DFT-r2SCAN run on Ba2MoN2 (No. 139) finished: energy of formation = -0.46 eV per atom
DFT-r2SCAN run on antifluorite dipotassium oxide finished: net moment = 0.00 μB per atom
r2SCAN+rVV10 run on Ba2GaSe3 (No. 4) finished: volume = 30.6 Å³ per atom
DFT-r2SCAN run on Ag2GaAlS4 (No. 82) finished: shear modulus = 20 GPa, Young's modulus = 55 GPa
DFT-r2SCAN run on Ca3La2N4 (C2/m), no spin finished: volume = 19.5 Å³ per atom
DFT-r2SCAN run on CuGaAlPN4 (No. 82) finished: shear modulus = 112 GPa, Young's modulus = 286 GPa
DFT-r2SCAN run on rubidium tetrafluoroborate (RbBF4) (No. 62) finished: theoretical band gap = 8.95 eV
DFT-r2SCAN run on V3Mn2Fe (P-3m1), temperature: 300 (remark: without scattering by electrons or spins; metallic, and in good metals electrons carry most of the heat; the lattice part leaves out scattering by electrons, so may be too high) finished: lattice thermal conductivity in its best direction at 300 K by the Boltzmann equation in r2SCAN = 75.01 W/(m K), mean lattice thermal conductivity with one isotope of each element at 300 K by the Boltzmann equation in r2SCAN = 75.05 W/(m K), lattice thermal conductivity along a at 300 K by the Boltzmann equation in r2SCAN = 71.89 W/(m K), lattice thermal conductivity along b at 300 K by the Boltzmann equation in r2SCAN = 71.89 W/(m K), lattice thermal conductivity along c at 300 K by the Boltzmann equation in r2SCAN = 75.01 W/(m K)